formula	space group	functional	remark	E<sub>f</sub> [eV/atom]
Al<sub>2</sub>Ga<sub>3</sub>N<sub>3</sub>As<sub>2</sub>	R3m, no. 160	DFT-HSE06	-	-0.35
RbLi2InCl6	R-3	DFT (LDA)	doubtful: it includes the strain energy of another functional's geometry	-1.78
MgScSe2	R-3m	DFT (LDA)	-	-1.45
CdZnN<sub>4</sub>F<sub>4</sub>	C2/m, no. 12	DFT-r2SCAN	doubtful: it includes the strain energy of another functional's geometry	-1.44
GaZn<sub>2</sub>Zr<sub>2</sub>Ge	P-6m2, no. 187	DFT-HSE06	-	-0.51
KLiTlSb	R3m	r2SCAN-L	-	-0.46
Rb<sub>4</sub>Sr<sub>4</sub>AsPBi<sub>2</sub>	I4mm, no. 107	optB88-vdW	doubtful: it includes the strain energy of another functional's geometry	-0.80
ZnNiPtHf	F-43m, no. 216	DFT-r2SCAN	-	-0.68
GaNiAu<sub>2</sub>	P4/mmm, no. 123	OFR2	-	-0.09
AgPdZr<sub>4</sub>	Cmmm, no. 65	r2SCAN+SOC	-	-0.30
Zn<sub>2</sub>SrO<sub>3</sub>	Immm, no. 71	RPA@r2SCAN	-	-2.14
Nb<sub>3</sub>ZrC<sub>2</sub>P<sub>2</sub>	P3m1, no. 156	r2SCAN+SOC	doubtful: it includes the strain energy of another functional's geometry	-1.02
GaIn<sub>2</sub>Y<sub>6</sub>P<sub>3</sub>	C2/m, no. 12	DFT-HSE06	-	-1.17
TiP<sub>2</sub>S<sub>6</sub>	R3, no. 146	rVV10	-	-0.68
In<sub>2</sub>CdZnLi<sub>2</sub>Se<sub>6</sub>	P1, no. 1	DFT-r2SCAN	-	-0.96
MgBa<sub>4</sub>Te<sub>5</sub>	I4/mmm, no. 139	PET-OMat-S (machine-learned potential)	-	-1.51
VNa<sub>2</sub>KSe<sub>4</sub>	I-42m, no. 121	PET-MAD-S 1.6+D3(BJ) (machine-learned potential)	-	-1.13
ZnSc<sub>3</sub>C	P6<sub>3</sub>/m, no. 176	DFT-r2SCAN	-	-0.46
SrCuIrGe2	I-4m2	DFT-PBEsol	-	-0.45
V<sub>5</sub>Ge	Cmmm, no. 65	PET-MAD-S 1.6 (machine-learned potential)	-	-0.22
Ta3Nb5Au2	Amm2	AM05	doubtful: it includes the strain energy of another functional's geometry	-0.06
AlIn<sub>2</sub>NAs<sub>2</sub>	P3m1, no. 156	MS0	-	-0.22
TaMo<sub>2</sub>TiSi<sub>4</sub>	Pmm2, no. 25	LAK	doubtful: it includes the strain energy of another functional's geometry	-0.21
VTi<sub>2</sub>Ge<sub>6</sub>	C222, no. 21	DFT-PBEsol	-	-0.44
Hg<sub>2</sub>SeTe	I-42d, no. 122	DFT (LDA)	-	-0.14
MgIn<sub>2</sub>	C2/m, no. 12	SG4	-	-0.07
InGa4AsN3Sb	Cm	DFT-PBEsol	-	-0.07
HgSn<sub>2</sub>Pb<sub>3</sub>Te<sub>6</sub>	C2/m, no. 12	DFT-PBEsol	-	-0.28
HfZrTiTe6	R3	r2SCAN+D3(BJ)	-	-0.95
PbCa<sub>4</sub>Te<sub>5</sub>	I4/mmm, no. 139	DFT-PBEsol	-	-1.40
Zn<sub>2</sub>Ni<sub>3</sub>Mo	P4/mmm, no. 123	rev-vdW-DF2	-	-0.19
Al<sub>3</sub>Ni<sub>2</sub>Ti	P4/mmm, no. 123	DFT (LDA)	doubtful: it includes the strain energy of another functional's geometry	-0.62